Within r²SCAN+rVV10, the reaction SiH3Cl(g) → SiH3* + Cl* (dissociative adsorption; SiH3 goes to the Si rest atom and Cl to the Si adatom) at an adatom and the nearest rest atom (bare Si and bare Si) on clean Si(111)-2×2 with adatoms (in-plane supercell area of 1.54 nm²) is found to have a length of the new Si-Si bond in the product of 2.35 Å and a length of the new Cl-Si bond in the product of 2.07 Å.